Simulation summary

r²SCAN run on Ba₅Nb₄O₁₅ (P3̄m1), cobalt atom occupying a niobium lattice site (CoNb) (3-fold site), substitution level 1/4 finished: net spin moment of the cell = 4 μB, largest spin moment on one atom = 2.460 μB
MS-PBEl run on BaSrZn₄AlSn₃ (I2₁2₁2₁) finished: computed band gap = 0.00 eV
GGA-PBEsol run on In₃Ga₂P₅ (100) (I4̄m2), film thickness 4.0 Å finished: ionization energy = 5.30 eV
HSE06+D3 run on Hf₂PtSe₃Te₃ (Cm), two-dimensional crystal, layer count 2 (remark: doubtful: the cells may differ in a second way, such as a distortion that only some of them made, so their differences needn't come from the stated change) finished: electron affinity = 4.24 eV
vdW-DF run on RhCoCu₂Al₆ (112̄0) (P3m1), film thickness 8.1 Å finished: work function = 4.43 eV
HISS run on KScS₂ (112̄0) (R3̄m), film thickness 5.7 Å finished: computed band gap = 3.08 eV
rVV10 run on Nb₃WSeTe₇ (Cm), arsenic atom occupying a selenium lattice site (AsSe), substitution level 1/4 (remark: doubtful: the cells may differ in a second way, such as a distortion that only some of them made, so their differences needn't come from the stated change) finished: density of states within about 0.4 eV of the Fermi level = 0.690 states/eV per atom
GGA-PBEsol run on NaLi₂Sb (Fm3̄m), neutral lithium antisite on the antimony site (LiSb), 32 atoms/cell (remark: doubtful: the moment doesn't fit the electron count, so bands are partly filled on this k-mesh) finished: net spin moment of the cell = 0.846 μB, largest spin moment on one atom = 0.136 μB